We ran LDA on the (010) surface of AuCu3Sn4 [C2/m] (4.3 Å film) (remark: doubtful: it includes the strain energy of another functional's geometry) and found that its specific surface energy is 1.1 J/m^2. We ran GGA-PBEsol on Rb2O6IBr [R3m] and found that its a-axis lattice constant is 6.248 Å and its lattice constant c is 15.97 Å. We ran MACE-MPA-0 (machine-learned potential) on Sn6Ni2CoFe3 [Cmmm] and found that its volume per atom is 18 A^3/atom. When the (110) surface plane of SnCuP2 [I-42d] (film thickness 3.9 Å) is calculated with LDA (remark: doubtful: it includes the strain energy of another functional's geometry), the specific surface energy is 0.9 J/m^2. When Se substituting for I (2-fold site) in a sheet of TeI (1 in 16) is calculated with PBE+D3(BJ) (remark: doubtful), the total spin magnetic moment of the cell is 0.498 μB and the highest spin moment of any atom is 0.050 μB. We ran SCAN on Hf3CN2 [Immm] (remark: doubtful: it includes the strain energy of another functional's geometry) and found that its formation enthalpy is -1.7 eV per atom. When Al2Cl3F3 [Fmmm] is calculated with vdW-DF-cx (remark: doubtful), the harmonic average of the effective mass of holes over crystal directions is 0.921 m₀. We ran GGA-PBE on PbBaSO5 [Cm] and found that its harmonic average of the effective mass of holes over crystal directions is 2.500 m₀ and its energy relative to the composition-weighted average of Pb2SO5 and Ba2SO5 in their C2/m forms is -44.97 meV atom⁻¹.